{"compound": "CH3CH2OH(ad) → CH3CHOH(ad) + H(ad) on Cp/Mo(110) (Cp precoverage 2.3 × 10¹⁴ cm⁻²)", "system": "1.75 nm² cell", "method": "optB88-vdW//rev-vdW-DF2", "remark": "the same calculation in rev-vdW-DF2 missed its lab check on clean surfaces' barriers; the clean surface's cell may differ in width", "ΔΔE_TS (covered − clean, each vs. gas phase) [eV]": 0.29}
{"compound": "reaction Ni(CH2CHCH2)(Cp)* → Ni(CH2CHCH)(Cp)* + H* on Ni/Si-terminated NiSi(111) precovered with 7.8 Ni per nm²", "system": "1.16 nm² cell", "method": "RPBE//rev-vdW-DF2", "remark": "the barrier may be far too high, as the path may not begin at the reactant's lowest pose; the clean surface was searched harder than the layer; it binds differently on the clean surface", "ΔΔE_TS (covered − clean, each vs. gas phase) [eV]": -1.59}
{"compound": "(CH3)3CNH2* → CH3C(CH2)(CH3)NH2* + H* step on the (111) facet of Rh precovered with 1.3 hfac per nm²", "system": "1.57 nm² cell, hfac: hexafluoroacetylacetonate", "method": "rev-vdW-DF2", "remark": "this method missed its lab check on clean surfaces' barriers; the clean surface's cell may differ in width", "ΔΔE_TS (covered − clean, each vs. gas phase) [eV]": -0.40}
{"compound": "reaction Ir(EtCp)(cod)* → Ir(cyclo[C(CHCH3)CHCHCHCH])(cod)* + H* on Ir(211) precovered with 1.1 (EtCp) per nm²", "system": "1.82 nm² cell, cod: 1,5-cyclooctadiene", "method": "r2SCAN+rVV10//rev-vdW-DF2", "remark": "the same calculation in rev-vdW-DF2 missed its lab check on clean surfaces' barriers; the layer rearranges into a higher form than its reference, and a lower one may exist; the search may have missed a lower arrangement of the layer; the clean surface was searched harder than the layer", "ΔΔE_TS (covered − clean, each vs. gas phase) [eV]": 0.73}
{"compound": "HCOOH* → HCO* + OH* on ruthenium(10-15) with a preadsorbed acac layer of 1.8 acac per nm²", "system": "1.69 nm² cell, acac: acetylacetonate", "method": "RPBE//rev-vdW-DF2", "remark": "the clean surface's value is doubtful; the clean surface's cell may differ in width", "ΔΔE_TS (covered − clean, each vs. gas phase) [eV]": 0.24}